Computed values

In4GaAsSb4 [Imm2, No. 44], under 1.5 GPa | PET-OMat-S (machine-learned potential) | lowest ω_opt(Γ) (< 0 if imaginary) 29.04 cm-1
SrPdF6 [Fm-3m, No. 225] | HSEsol | lowest ω_opt(Γ) (< 0 if imaginary) -31.81 cm-1
hcp Ru [P63/mmc] | GFN1-xTB (tight binding) | lowest ω_opt(Γ) (< 0 if imaginary) 156.9 cm-1
Ga5PAs4 [I-4m2, No. 119], under biaxial strain of +1.6% in the (001) plane, other dimensions fixed | r2SCAN | lowest ω_opt(Γ) (< 0 if imaginary) 65.04 cm-1
Co2B [I4/mcm], at 8 GPa | PBEsol | lowest ω_opt(Γ) (< 0 if imaginary) 173.0 cm-1
Ir10CoNi [I4/mmm, No. 139] | r2SCAN | lowest ω_opt(Γ) (< 0 if imaginary) 79.11 cm-1
Cs2BiOF5 [I4mm, No. 107], in the unit cell of Cs2VOF5 | PBEsol | lowest ω_opt(Γ) (< 0 if imaginary) 65.10 cm-1 | average electronic part of the relative permittivity 2.542 | polarization-averaged long-wavelength refractive index 1.595 | extraordinary minus ordinary refractive index 0.029
antiperovskite Li3TeH | r2SCAN | lowest ω_opt(Γ) (< 0 if imaginary) 173.7 cm-1 | average electronic part of the relative permittivity 5.541 | polarization-averaged long-wavelength refractive index 2.354 | extraordinary minus ordinary refractive index 0.000
BaCaCu2AsP [C2/m, No. 12] | PBEsol | lowest ω_opt(Γ) (< 0 if imaginary) 74.18 cm-1
MgCd5Se4Te2 [P3m1, No. 156] | r2SCAN | lowest ω_opt(Γ) (< 0 if imaginary) 19.78 cm-1
LaInTe2 [R3m, No. 160], +2% uniaxial deformation along [11-20] | r2SCAN | lowest ω_opt(Γ) (< 0 if imaginary) 40.86 cm-1 | average electronic part of the relative permittivity 9.411 | polarization-averaged long-wavelength refractive index 3.068
MgRhGa [P-62m] | PBEsol | lowest ω_opt(Γ) (< 0 if imaginary) 77.95 cm-1
HfPbGe2O8 [P2/m, No. 10] | PET-OMat-S (machine-learned potential) | lowest ω_opt(Γ) (< 0 if imaginary) 84.74 cm-1 | lattice thermal conductivity (κxx + κyy + κzz)/3 at 300 K 9.475 W m-1 K-1 | lattice thermal conductivity (κxx + κyy + κzz)/3 at 300 K with one isotope per element 9.529 W m-1 K-1
TiGe [Cmcm, No. 63] | PBEsol | lowest ω_opt(Γ) (< 0 if imaginary) 107.0 cm-1
Zr2V2C3Si [Imm2] | PET-MAD-S 1.6 (machine-learned potential) | lowest ω_opt(Γ) (< 0 if imaginary) -72.06 cm-1
Hf2ZnN [P63/mmc], at 3 GPa | PBEsol | lowest ω_opt(Γ) (< 0 if imaginary) 49.14 cm-1
B19 WIr, ε_biax = +0.75% in the (100) plane | r2SCAN | lowest ω_opt(Γ) (< 0 if imaginary) 91.40 cm-1
ScHfRh2 [Fm-3m, No. 225] | r2SCAN | lowest ω_opt(Γ) (< 0 if imaginary) 128.5 cm-1
BaZnGa2Ge [I-4m2, No. 119] | PBEsol | lowest ω_opt(Γ) (< 0 if imaginary) 35.01 cm-1 | e-ph resistivity at 300 K (I ∥ ab) 31.31 μΩ-cm | phonon-limited electrical resistivity ρc at 300 K 66.32 μΩ-cm | electron-phonon coupling parameter 0.541 | mean free path of electrons at 300 K 5.818 nm
IrTiCu6 [P4/mmm, No. 123] | PET-MAD-S 1.6 (machine-learned potential) | lowest ω_opt(Γ) (< 0 if imaginary) 110.8 cm-1
MgO [P3m1, No. 156] | rigid-ion Morse (force field) | lowest ω_opt(Γ) (< 0 if imaginary) 69.59 cm-1
TiVGe [I4/mmm, No. 139] | MACE-MPA-0 (machine-learned potential) | lowest ω_opt(Γ) (< 0 if imaginary) 128.0 cm-1
Mg3STe2 [Imm2, No. 44] | PBEsol | lowest ω_opt(Γ) (< 0 if imaginary) 49.99 cm-1
InMnVBr6 [P312, No. 149] | r2SCAN | lowest ω_opt(Γ) (< 0 if imaginary) 37.42 cm-1
Ge4S5Se3 [Pm, No. 6], in the unit cell of Pt4S5Se3 | r2SCAN+D3(BJ) | lowest ω_opt(Γ) (< 0 if imaginary) 48.91 cm-1
YCoF6 [R-3, No. 148], in the unit cell of InCoF6 | MACE-MPA-0 (machine-learned potential) | lowest ω_opt(Γ) (< 0 if imaginary) 98.57 cm-1
delta-Pd2Al3 [P-3m1] | SG4 | lowest ω_opt(Γ) (< 0 if imaginary) 150.0 cm-1
Ba4Se3Te [I4/mmm, No. 139], +1% uniaxial deformation along [110] | r2SCAN+D3(BJ) | lowest ω_opt(Γ) (< 0 if imaginary) 48.02 cm-1 | average electronic part of the relative permittivity 4.943 | polarization-averaged long-wavelength refractive index 2.223
Mg2LaHgP3 [P63/mmc] | CHGNet 0.3.0 (machine-learned potential) | lowest ω_opt(Γ) (< 0 if imaginary) 20.96 cm-1
GaBrI2 [C2/m, No. 12], under 4.5 GPa | HSE06+D3 | lowest ω_opt(Γ) (< 0 if imaginary) 25.04 cm-1
CaZr2Ir2 [I4/mmm, No. 139], under biaxial strain of +3% in the (001) plane, other dimensions fixed | PET-OMAD-S (machine-learned potential) | lowest ω_opt(Γ) (< 0 if imaginary) 96.92 cm-1
SnS2 [Fd-3m, No. 227], -1.2% uniaxial deformation along [001] | LDA | lowest ω_opt(Γ) (< 0 if imaginary) 58.59 cm-1